DFT results

crystal & space group & system & method & remark & result \\
\hline
ordered Zr₀.₅Ti₀.₅Si(010) slab & Pmn2₁ & 13.5 Å slab & DFT (PBE) & - & vacuum work function 2.6 eV \\
Pd(111) slab & - & 17.9 Å slab & LDA (VWN) & - & mean density of states in a window of roughly ±0.2 eV centred on EF 2.207 states/eV per atom \\
GaAl2As3 & P3m1 & - & DFT (PBEsol) & - & a-axis lattice constant 4.010 Å; unit cell dimension c 9.816 Å; ρ 4.232 g cm⁻³; average nearest-neighbor distance 2.454 Å; shortest nearest-neighbor distance 2.452 Å \\
YScIn₂AlN₅ & Imm2 & - & DFT-LDA & doubtful & electron effective mass m* 0.41 m0 \\
Al3As2PO12 & C2 & - & DFT (PBEsol) & - & electron effective mass m* 0.62 m0 \\
LiFe2ZnAs2 & P4mm & Cu substituting for Li, 1 in 4 & r2SCAN meta-GGA & doubtful: it includes the strain energy of another functional's geometry & energy of substitution 1.2 eV \\
HfWO₅ & Pmma & neutral O-site vacancy (VO) (site 4 of 4), 28-atom supercell, referenced to the pure elements & DFT (PBEsol) & doubtful: it includes the strain energy of another functional's geometry & ΔEf 5.3 eV \\
In5Al2P6As & Imm2 & - & PET-OMat-S (machine-learned potential) & - & G_VRH 33.86 GPa; Hill Young's modulus EH 86.03 GPa \\
ordered Pb₃Sn₂Se₀.₅S₁.₅Te₃ & C2 & - & DFT (PBEsol) & - & mean nearest-neighbour (NN) distance of selenium for a coordination number of 6 3.062 Å; mean nearest-neighbour (NN) distance of sulfur for a coordination number of 6 3.000 Å \\
CdAg₅In₂ & I4/mmm & - & DFT (PBEsol) & doubtful: the cell and its end members may not have kept one structure & energy of mixing ΔE_mix (reference states: Ag₃In and Cd₃In, both in space group Pm3̄m) -5.296 meV/atom \\
ZrTi₂N₂O(110) slab & I4mm & 6.6 Å slab & DFT (PBEsol) & - & calculated bandgap energy 0.0 eV \\
HfN(101̄0) slab & P6₃/mmc & 10.8 Å slab & DFT (PBEsol) & - & mean density of states in a window of roughly ±0.2 eV centred on EF 0.377 states/eV per atom \\
Sn2GeSe6 & C2/m & sheet, 1 layer & HSE06 hybrid DFT & - & calculated bandgap energy 1.0 eV \\
InAl2Sb3 & Imm2 & - & DFT (PBE) & - & atomic volume 32 Å3/atom \\
AlInGa4N6 & Cm & - & MACE-MPA-0+D3(BJ) (machine-learned potential) & - & longitudinal wave velocity of the polycrystalline aggregate 7.044 km/s; transverse acoustic velocity vT in polycrystalline form 4.025 km/s; elastic-constant Debye temperature TD 583.9 K \\
Ga2AlAs3 & Imm2 & - & HSE06@PBE & - & calculated bandgap energy 1.6 eV \\
SbBr₃ & R3̄ & two-dimensional crystal, 4 ML & r2SCAN+D3(BJ) & - & energy of cleavage 0.2 J m-2 \\
Ta4CrW3N8 & P3m1 & - & PET-OMat-S (machine-learned potential) & - & atomic volume 10 Å3/atom \\
Mo3S4Se2 & Cm & - & DFT-LDA & doubtful: it includes the strain energy of another functional's geometry & ΔEf -1.0 eV per atom \\
In₃PAsSb(010) slab & Imm2 & 8.7 Å slab & DFT (PBEsol) & - & E_surf 0.5 J m-2 \\
Sc2InAlO6 & R3 & - & HSEsol & - & calculated max. energy gap near EF 5.516 eV; calculated gap between the highest occupied and lowest unoccupied levels 5.516 eV \\
ordered Hf₀.₂₅Ti₀.₂₅Zr₀.₅O₂ & P1̄ & - & DFT (PBE) & doubtful: the cell and its end members may not have kept one structure & energy of mixing ΔE_mix (reference states: HfZrO₄ and TiZrO₄, both in space group P21/c) 8.235 meV/atom \\
ordered Li₀.₅Na₁.₅O & Ibam & - & MACE-MPA-0 (machine-learned potential) & - & bulk elastic modulus 34 GPa \\
NbMoS₄ & Cm & two-dimensional crystal, 1-layer slab & DFT (PBEsol) & - & mean density of states in a window of roughly ±0.2 eV centred on EF 0.487 states/eV per atom \\
YAl₂N₃(101̄0) slab & P3̄m1 & 8.1 Å slab & DFT (PBE) & - & vacuum work function 3.9 eV \\
Sr₃MgSe₄ & Pm3̄m & - & PET-OMAD-S (machine-learned potential) & - & bulk elastic modulus 46 GPa \\
YSc₂In₂N₅ & R3m & Zr incorporated on the Y sublattice (ZrY), site fraction 1/4 & DFT (PBE) & - & energy of substitution 0.0 eV \\
ordered GaSe₀.₅S₀.₅ & P3̄m1 & - & PET-OMat-S+D3(BJ) (machine-learned potential) & - & atomic volume 23 Å3/atom \\
ZnBi2O6 & Pmn21 & - & MACE-MPA-0 (machine-learned potential) & - & G_VRH 41.74 GPa; Hill Young's modulus EH 106.6 GPa; polycrystalline Poisson's ratio ν (Hill average) 0.276; longitudinal wave velocity of the polycrystalline aggregate 4.225 km/s; transverse acoustic velocity vT in polycrystalline form 2.348 km/s; elastic-constant Debye temperature TD 322.1 K \\
Ti₂CN & R3̄m & - & DFT (PBE) & - & mean density of states in a window of roughly ±0.2 eV centred on EF 0.337 states/eV per atom; average vF 5.905 10⁵ m/s \\
ordered Na₀.₅Li₀.₅NbO₃ & R3 & Pb incorporated on the Li sublattice (PbLi), site fraction 1/4 & PET-OMat-S (machine-learned potential) & - & energy of substitution 2.5 eV \\
NbMoRu2 & P4/mmm & V substituting for Nb, 1 in 8 & DFT (PBEsol) & - & mean density of states in a window of roughly ±0.4 eV centred on EF 1.075 states/eV per atom \\